DFT results

| formula | space group | theory | result |
|---|---|---|---|
| orthorhombic Sc₂SnTe₄ | Cmmm | DFT (PBEsol) | elastic-constant Debye temperature TD 224.9 K |
| orthorhombic YSc₂Rh₃Ni₃In₃ | Imm2 | SevenNet-l3i5 (machine-learned potential) | elastic-constant Debye temperature TD 258.5 K |
| rhombohedral NaIrSe₂ | R3̄m | DFT (PBEsol) | elastic-constant Debye temperature TD 240.2 K |
| SnSiC | Imm2 | PET-OMat-S (machine-learned potential) | elastic-constant Debye temperature TD 394.9 K |
| orthorhombic MgLaNO | Pmc2₁ | DFT (PBEsol) | elastic-constant Debye temperature TD 308.1 K |
| SrGaAlTe4 | P4/nbm | DFT (PBEsol) | elastic-constant Debye temperature TD 187.5 K |
| orthorhombic GaAl₄PAs₄ | Imm2 | PET-MAD-S 1.6 (machine-learned potential) | elastic-constant Debye temperature TD 388.6 K |
| orthorhombic Ni₂CuIn | Pmmm | SevenNet-0 (machine-learned potential) | elastic-constant Debye temperature TD 254.5 K |
| InGa6P5As2 | R3m | DFT (PBEsol) | elastic-constant Debye temperature TD 372.9 K; hole effective mass (harmonic mean over directions) 0.216 m0 |
| hexagonal Ca₄Nb₂O₉ | P6₃/m | DFT (PBEsol) | elastic-constant Debye temperature TD 491.2 K |
| Al3PAs2 | Imm2 | PET-OMAD-S (machine-learned potential) | elastic-constant Debye temperature TD 399.0 K |
| tetragonal Ti₂MoCu | P4/mmm | DFT (PBEsol) | elastic-constant Debye temperature TD 355.2 K |
| orthorhombic NbTaMo₄ | Cmmm | DFT (PBEsol) | elastic-constant Debye temperature TD 412.2 K |
| BaSr2Y4O9 | R3 | SevenNet-l3i5 (machine-learned potential) | elastic-constant Debye temperature TD 399.8 K |
| monoclinic TiSiN₂O | Cc | DFT (PBEsol) | elastic-constant Debye temperature TD 545.8 K |
| Ba2Y2O5 | Ima2 | DFT (PBEsol) | elastic-constant Debye temperature TD 351.1 K |